monoclinic niobium diarsenide in C2/m, monoclinic, (100) surface plane, slab thickness = 16.3 Å by DFT (PBEsol) -> WF 4.7 eV
AuSbTe2 in R3m, (11-20) surface, 8.3 Å film by DFT (PBE) -> N(E) within ~0.2 eV of E$_{F}$ 0.581 states/eV per atom